Simulation summary

## Sr<sub>2</sub>TiSnO<sub>6</sub> [P4mm, no. 99], biaxial ε<sub>∥</sub> = +2.25%, (001) plane
DFT (LDA) results
energy relative to the unstrained cell: 13.40 meV/atom
mean in-plane stress, positive in tension: 7.736 GPa

## TiVO4 [I41md], +1.5% biaxial strain in the (001) plane
MACE-MPA-0 (machine-learned potential) results
energy relative to the unstrained cell: 2.450 meV/atom
mean in-plane stress, positive in tension: 2.668 GPa

## Cr<sub>3</sub>B<sub>4</sub> [Immm, no. 71], +2% biaxial strain in (001), no Poisson relaxation
PET-MAD-S 1.6 (machine-learned potential) results
energy relative to the unstrained cell: 11.86 meV/atom
mean in-plane stress, positive in tension: 11.66 GPa

## BaSrTi2O6 [P4/mmm], +1% uniaxial strain along [001], other dimensions held
rigid-ion Morse (force field) results
energy relative to the unstrained cell: 0.881 meV/atom
uniaxial stress, positive in tension: 2.243 GPa

## Ni<sub>4</sub>SiGe<sub>3</sub> [Pm, no. 6], biaxial ε<sub>∥</sub> = -1%, (001) plane
PET-OMAD-S (machine-learned potential) results
energy relative to the unstrained cell: 1.768 meV/atom
mean in-plane stress, positive in tension: -2.262 GPa

## W<sub>3</sub>Mo<sub>3</sub>Co<sub>7</sub> [R3m, no. 160], +3% strain along [0001], no Poisson relaxation
PET-OMat-S (machine-learned potential) results
energy relative to the unstrained cell: 14.79 meV/atom
uniaxial stress, positive in tension: 11.90 GPa

## Sc<sub>4</sub>AlN<sub>5</sub> [R-3m, no. 166], +2.4% strain along [0001], no Poisson relaxation
DFT-PBEsol results
energy relative to the unstrained cell: 8.446 meV/atom
uniaxial stress, positive in tension: 10.83 GPa

## Co<sub>4</sub>GeSi<sub>3</sub> [R3, no. 146], -3.6% biaxial strain in (10-10), no Poisson relaxation
GFN1-xTB (tight binding) results
energy relative to the unstrained cell: 45.97 meV/atom
mean in-plane stress, positive in tension: -19.70 GPa

## Cd<sub>3</sub>Se<sub>2</sub>Te [Cmc2<sub>1</sub>, no. 36], -1.2% strain applied along the [100] axis
PET-OMAD-S+D3(BJ) (machine-learned potential) results
energy relative to the unstrained cell: 0.532 meV/atom
uniaxial stress, positive in tension: -0.482 GPa

## RbFeMo<sub>2</sub>O<sub>8</sub> [P-3m1, no. 164], -1.5% strain applied along the [1-100] axis
PET-OMat-S (machine-learned potential) results
remark: doubtful: it relaxed to a cell whose proportions differ from the given one's by over 8%
energy relative to the unstrained cell: -0.181 meV/atom
uniaxial stress, positive in tension: 0.631 GPa

## SrAl<sub>2</sub>TiO<sub>6</sub> [Imm2, no. 44], biaxial ε<sub>∥</sub> = -1%, (010) plane
rigid-ion Morse (force field) results
energy relative to the unstrained cell: 2.248 meV/atom
mean in-plane stress, positive in tension: -3.480 GPa

## Mg3Zn2O5 [C2/m], -3% uniaxial strain along [001]
DFT-PBEsol results
energy relative to the unstrained cell: 7.829 meV/atom
uniaxial stress, positive in tension: -8.460 GPa